Calculated properties

At the DFT-LDA level, ruthenium diselenide (RuSe2) [P63/mmc] shows a compression modulus of 64 GPa.
According to DFT (PBE), Pb1 Pt1 [P63/mmc] has a compression modulus of 90 GPa.